Computed values

RPBE on rescaled PBEsol geometries gives atomic carbon adsorbed on the (0001) surface of ruthenium (Ru) (space group No. 194) ((01-19) vicinal slab, no reconstruction, alternating A/B steps, avg. terrace width 10.5 Å, coverage: 1 C per 8.1 Å of step, site: hcp at B step (close-packed, triangular microfacet), C-Ru bonds: 2 terrace + 1 step foot) (remark: not checked against measurements) an energy relative to the most stable terrace site of 0.34 eV.
r2SCAN+rVV10 on rescaled PBEsol geometries predicts that atomic sulfur adsorbed on the (111) surface of copper (Cu) (space group No. 225) (S adsorbed at the close-packed B step (triangular microfacet), coordinated to 2 Cu at its upper edge, 1 at its base and 2 in the terrace, one adsorbate every 7.6 Å along the step, unreconstructed stepped (332) with 11.7 Å wide terraces) (remark: not checked against measurements) has an energy relative to the most stable terrace site of -0.30 eV.